formula, system, functional, remark, "mean ICOHP of the intact back bonds to Mo, O before the modification (surface Mo bonded to 1 Cl of the added atoms) [eV]", "mean ICOHP of the intact back bonds to Mo, O after the modification (surface Mo bonded to 1 Cl of the added atoms) [eV]"
Mo(110) with 14.3 × 10¹⁴ Cl atoms/cm² adsorbed onto its 0.5 ML (2×1) phase of threefold-hollow O, simulation cell with a 1.12 nm² cross-section parallel to the surface, r²SCAN+rVV10, "a rebuilt layer, which a real surface needn't reach; from a provisional projection", -2.35, -2.29